First-principles data

Cs3CoI5 in P-43m by DFT (PBE) => density 3.43 g/cm³, energy above competing phases 29 meV/atom, cohesive energy 2.59 eV/atom
BGaMn3 in No. 221 by DFT (r2SCAN) => density 6.24 g/cm³, energy above competing phases 151 meV/atom, cohesive energy 3.89 eV/atom, states at Fermi level 0.40 per eV per atom